DFT results

PbCdSn2Se2S2 (space group C2/m); LDA (remark: doubtful: it includes the strain energy of another functional's geometry); enthalpy of formation: -0.5 eV atom⁻¹
(1 1 0)-oriented cubic Ca2AuBi surface (space group Fm-3m), slab thickness = 10.6 Å; LAK; ionization potential (IP): 3.4 eV
(1 0 0)-oriented tetragonal TiCoNiZn surface (space group I-4m2), slab thickness = 5.8 Å; r2SCAN; computed Eg: 0.0 eV
TaNb14Rh (space group P4/mmm); r²SCAN+SOC; DOS within ~0.4 eV of EF: 1.116 states/eV per atom
triclinic NbSe2ICl (space group P-1); HSEsol; computed largest Eg near the Fermi energy: 1.748 eV; computed energy gap between occupied and unoccupied states: 1.748 eV
orthorhombic LaCrCl3F3 (space group Fmm2); HSE06 (remark: doubtful); me*: 1.10 m0
orthorhombic La5AuSn2 (space group Pbam), Sb atom occupying a Sn lattice site, doped with 25% antimony; r2SCAN; DOS within ~0.4 eV of EF: 0.958 states/eV per atom
Sr2Rh2GeSi (space group P4mm), Ca substituting for Sr (next to 4 Rh and 4 Si), 1 in 8; r2SCAN; substitutional energy: 0.0 eV
Ba2LaTi2O7 (space group I4/mmm), neutral C interstitial, 24-atom cell; r2SCAN; largest atomic shift in the host crystal: 1.569 Å
rhombohedral Ta2W4Mo (space group R-3m), Nb atom occupying a W lattice site (next to 3 Mo, 4 Ta and 7 W), sublattice concentration 1/16; r²SCAN+rVV10 (remark: doubtful: it includes the strain energy of another functional's geometry); substitutional energy: 0.1 eV
monoclinic ordered Mo0.75W0.25SSe (space group Pm); r²SCAN+D3(BJ); V/N: 19 Å^3/atom
monoclinic W2MoS6 (space group Cm), atomically thin sheet, 1-layer; rev-vdW-DF2; ionization potential (IP): 6.0 eV
tetragonal CrFe2Al (space group P4/mmm); WC; DOS within ~0.2 eV of EF: 1.149 states/eV per atom; mean magnitude of the group velocity on the Fermi surface: 1.933 10⁵ m/s; highest spin magnetic moment among all atomic sites: 0.000 μB
TaNbB2 (space group P4/mmm); r2SCAN; V/N: 12 Å^3/atom
Pd2CuIn4 (space group R-3m), neutral Cu-on-Pd antisite, 28-atom cell; PBEsol; DOS within ~0.4 eV of EF: 0.420 states/eV per atom
Sc2Co3Ga (space group R-3m); PBEsol; DOS within ~0.4 eV of EF: 1.263 states/eV per atom
tetragonal Zr5C2N3 (space group I4/mmm), neutral missing N atom (site 2 of 2), 50-atom host supercell; r2SCAN; DOS within ~0.4 eV of EF: 0.274 states/eV per atom
YSc2In3N6 (space group P4/mmm), Zr substituting for Y, 1 in 4; PET-OMat-S+D3(BJ) (machine-learned potential); substitutional energy: -0.9 eV
(11-20)-oriented trigonal ordered Mg0.5Cd0.25Hg0.25Se surface (space group P3m1), slab thickness = 6.4 Å; HSE06; computed Eg: 2.7 eV
tetragonal Ba2Zn3In4Sn (space group P-4m2); r2SCAN; cell parameter a: 4.779 Å; lattice parameter c: 11.71 Å
(0 1 0)-oriented orthorhombic PtPd5GeSi2 surface (space group Amm2), slab thickness = 11.2 Å; HSE12s (remark: doubtful: it includes the strain energy of another functional's geometry); surface energy σ: 1.4 J m-2
La2NiRuO6 (space group P21/c), (010) surface, 8.5 Å film; r2SCAN; magnetic moment: 0.4 μB per atom
(1 1 0)-oriented monoclinic Tl4ZrTe4 surface (space group C2/m), slab thickness = 12.1 Å; PBEsol; surface energy σ: 0.3 J m-2
monoclinic InGa4AlSb6 (space group P2), neutral missing Sb atom (next to 4 Ga), 24-atom host supercell; PBEsol (remark: doubtful); total spin magnetic moment of the cell: 0.213 μB; highest spin magnetic moment among all atomic sites: 0.016 μB